Simulation summary

compound	system	theory	breaking iridium–oxygen bond distance [angstrom]	Ir–O Mayer BO (bond being broken)	breaking hydrogen–chlorine bond distance [angstrom]	H–Cl Mayer BO (bond being broken)	length of the developing iridium–chlorine bond [angstrom]	BO_Mayer(Ir–Cl) of the forming bond
the transition state of the gas-phase protolysis Ir(hfac)(CO)2 + HCl → IrCl(CO)2 + Hhfac	singlet path; Hhfac: hexafluoroacetylacetone (enol), hfac: hexafluoroacetylacetonate	ωB97X-D3(BJ)	2.07	0.46	1.31	0.89	2.53	0.39